DFT results

## rhombohedral Sb [#166], (11-20) surface, 8.7 Å film
GGA-PBEsol results
remark: doubtful: it includes the strain energy of another functional's geometry
γ_surf: 0.44 J m-2

## HfSiO4 [#113], (1 0 0) surface, 9.0 Å film
revTPSS results
remark: doubtful: it includes the strain energy of another functional's geometry
γ_surf: 0.55 J m-2

## FeB-type HfSi [Pnma], (100) surface, 13.8 Å film
optB88-vdW results
γ_surf: 2.63 J m-2

## ruthenium cobalt silicide RuCoSi2 [#4], (1 0 0) surface, 9.1 Å film
PET-OMat-S (machine-learned potential) results
γ_surf: 2.41 J m-2

## vanadium antimonide VSb2 [#140], (1 0 1) surface, 8.4 Å film
PET-OMat-S (machine-learned potential) results
γ_surf: 0.67 J m-2

## Ti2BC [#11], (1 0 0) surface, 8.7 Å film
r2SCAN+rVV10 results
γ_surf: 2.00 J m-2

## fluorite-type CoSi2 [Fm-3m], (311) surface, 8.0 Å film
GGA-PBEsol results
γ_surf: 2.34 J m-2

## rutile HfO2, (1 0 0) surface, 9.7 Å film
PET-MAD-S 1.6 (machine-learned potential) results
γ_surf: 1.55 J m-2

## MnCoPd2 [Pmmm], (110) surface, 6.7 Å film
GGA-PBE results
γ_surf: 1.45 J m-2

## NaCl-type SnSe, (1 1 0) surface, 18.9 Å film
GGA-PBE results
remark: doubtful: it includes the strain energy of another functional's geometry
γ_surf: 0.29 J m-2

## gallium aluminum arsenide Ga2AlAs3 [#156], (11-20) surface, 6.1 Å film
GGA-PBE results
γ_surf: 0.65 J m-2

## vanadium tungsten nitride VWN2 [#44], (1 0 0) surface, 4.2 Å film
GGA-PBE results
γ_surf: 2.75 J m-2